hydroxylated (001) surface of anatase TiO2 with 4.7 terminal OH groups per nm², surface Ti atom (bonded to 5 O, and to N of the adsorbate; 1.6 Å below the adsorbate-free surface's top heavy atom) beside intact adsorbed NH3, adsorbed at a surface density of 0.78 × 10¹⁴ per cm² / PBEsol ΔSCF on r²SCAN+rVV10 geometries (remark: the real surface's full reconstruction is left out; at best metastable, as a reacted form is lower; less sure for a transition metal in a compound) / XPS chemical shift of Ti 2p3/2 from the substrate component -0.03 eV